Within diffusion Monte Carlo on cohesion (with LDA's fixed nodes, against r2SCAN+rVV10), triclinic C16 S2 Te1 (P1, #1) is found to have a DMC correction to the cohesive energy of -0.10 eV atom⁻¹.
rhombohedral Mn3 Si1 Ti2 (R$\bar{3}$m, #166) (double counting: fixed, bands: pbesol, kelvin: 300) was studied in PBEsol+DMFT at 300 K with a fixed double counting, paramagnetic, where its charge gap of the paramagnetic DMFT solution equals 0.0 eV, its m*/m$_{band}$ (DMFT) equals 1.89, its Sommerfeld coefficient γ per formula unit from DMFT equals 28.1 mJ/(mol K²), its largest long-lived local moment of the paramagnet along a single axis from dynamical mean-field theory equals 0.51 Bohr magnetons and its largest instantaneous local magnetic moment along one axis from DMFT equals 2.16 Bohr magnetons.